Within r2SCAN, cubic Pb2ZrHfO6 (Fm-3m, #225) is found to have a conduction-band effective mass of 0.29 m0.